{"formula": "Sc6MoO12", "sg": "R-3", "xc": "r²SCANh", "computed minimum vertical gap between the valence and conduction bands [eV]": 3.79, "computed band gap with SOC [eV]": 3.66, "mass per unit volume [g/cm^3]": 4.34, "decomposition energy ΔE_d (compound minus competing phases) [meV per atom]": 12}
{"formula": "MgCd4Te5", "sg": "I-4m2", "case": "neutral cadmium vacancy (VCd)", "xc": "r²SCAN+rVV10", "vacancy-induced Δμ_tot [μB]": 0.00}